Computed values

We ran r²SCAN on RuGaCl6 (R-3) and found that its elastic stiffness c44 is 38.10 GPa, its largest atomic spin magnetic moment is 0.754 Bohr magnetons, its ν_VRH is 0.229, its vL (polycrystal) is 4.728 km s⁻¹, its polycrystalline transverse sound velocity is 2.803 km s⁻¹ and its Debye temperature from elastic constants is 335.8 K.
We ran PET-MAD-S 1.6 (machine-learned potential) on Y2Ru3Cu (R-3m) and found that its elastic stiffness c44 is 45.90 GPa, its ν_VRH is 0.374, its vL (polycrystal) is 4.613 km s⁻¹, its polycrystalline transverse sound velocity is 2.067 km s⁻¹ and its Debye temperature from elastic constants is 267.9 K.
We ran PET-OMat-S (machine-learned potential) on Sc3Fe2Co6Ni (R-3m) and found that its elastic stiffness c44 is 43.77 GPa, its ν_VRH is 0.328, its vL (polycrystal) is 5.327 km s⁻¹, its polycrystalline transverse sound velocity is 2.695 km s⁻¹ and its Debye temperature from elastic constants is 379.2 K.
When Co7Al (Fm-3m) is calculated with GGA-PBEsol, the elastic stiffness c44 is 140.8 GPa, the largest atomic spin magnetic moment is 1.409 Bohr magnetons, the magnetocrystalline anisotropy energy (MAE, easy axis positive) is 0.000 meV atom⁻¹, the magnetocrystalline anisotropy energy per unit volume (positive values favor an easy axis) is 0.000 MJ/m³, the atomic orbital magnetic moment (most magnetic element) is 0.067 Bohr magnetons and the ν_VRH is 0.319.
We ran PET-OMat-S (machine-learned potential) on NpSbS (P4/nmm) and found that its elastic stiffness c44 is 43.10 GPa, its ν_VRH is 0.204, its vL (polycrystal) is 3.717 km s⁻¹, its polycrystalline transverse sound velocity is 2.267 km s⁻¹ and its Debye temperature from elastic constants is 260.1 K.
When Co2Pt3Ni2 (I4mm) is calculated with EAM (force field), the elastic stiffness c44 is 100.4 GPa, the ν_VRH is 0.366, the vL (polycrystal) is 4.121 km s⁻¹, the polycrystalline transverse sound velocity is 1.891 km s⁻¹ and the Debye temperature from elastic constants is 273.2 K.
When La2CdZnP2O2 (P-4m2) is calculated with MACE-MPA-0 (machine-learned potential), the elastic stiffness c44 is 29.72 GPa, the ν_VRH is 0.288, the vL (polycrystal) is 4.510 km s⁻¹, the polycrystalline transverse sound velocity is 2.462 km s⁻¹ and the Debye temperature from elastic constants is 306.4 K.
We ran r²SCAN on NiGe2 (nickel digermanide) (Fm-3m) and found that its elastic stiffness c44 is 38.66 GPa, its ν_VRH is 0.365, its vL (polycrystal) is 4.821 km s⁻¹, its polycrystalline transverse sound velocity is 2.222 km s⁻¹ and its Debye temperature from elastic constants is 300.3 K.
We ran PET-OMAD-S (machine-learned potential) on La4Al3 (R-3) and found that its elastic stiffness c44 is 7.55 GPa, its ν_VRH is 0.358, its vL (polycrystal) is 3.500 km s⁻¹, its polycrystalline transverse sound velocity is 1.645 km s⁻¹ and its Debye temperature from elastic constants is 184.5 K.
When RuNi12Ga3 (P4/mmm) is calculated with MACE-MPA-0 (machine-learned potential), the elastic stiffness c44 is 114.6 GPa, the ν_VRH is 0.304, the vL (polycrystal) is 5.684 km s⁻¹, the polycrystalline transverse sound velocity is 3.014 km s⁻¹ and the Debye temperature from elastic constants is 443.9 K.
When Y2Ni4AlSi3 (P-4m2) is calculated with PET-OMat-S (machine-learned potential), the elastic stiffness c44 is 77.43 GPa, the ν_VRH is 0.304, the vL (polycrystal) is 6.045 km s⁻¹, the polycrystalline transverse sound velocity is 3.208 km s⁻¹ and the Debye temperature from elastic constants is 431.2 K.
We ran r²SCAN on Nb2MoNi (Fm-3m) (remark: doubtful: the cells may be in different spin or electronic states, so their differences needn't come from the stated change) and found that its elastic stiffness c44 is 74.95 GPa.
When CaMgAg2Al2 (P-3m1) is calculated with SevenNet-0 (machine-learned potential) (remark: doubtful: it relaxed to a cell whose proportions differ from the given one's by over 8%), the elastic stiffness c44 is 14.12 GPa, the ν_VRH is 0.349, the vL (polycrystal) is 3.976 km s⁻¹, the polycrystalline transverse sound velocity is 1.916 km s⁻¹ and the Debye temperature from elastic constants is 234.0 K.
We ran PET-OMat-S (machine-learned potential) on MgAg2SiSe4 (I-42m) and found that its elastic stiffness c44 is 19.12 GPa, its ν_VRH is 0.360, its vL (polycrystal) is 3.790 km s⁻¹, its polycrystalline transverse sound velocity is 1.774 km s⁻¹ and its Debye temperature from elastic constants is 201.2 K.
We ran MACE-MPA-0 (machine-learned potential) on NiRu6Al (P4/mmm) and found that its elastic stiffness c44 is 143.6 GPa, its ν_VRH is 0.319, its vL (polycrystal) is 6.228 km s⁻¹, its polycrystalline transverse sound velocity is 3.210 km s⁻¹ and its Debye temperature from elastic constants is 448.1 K.
We ran SevenNet-l3i5 (machine-learned potential) on Be2CuGaTe4 (I-42m) and found that its elastic stiffness c44 is 30.06 GPa, its ν_VRH is 0.288, its vL (polycrystal) is 3.788 km s⁻¹, its polycrystalline transverse sound velocity is 2.068 km s⁻¹ and its Debye temperature from elastic constants is 232.8 K.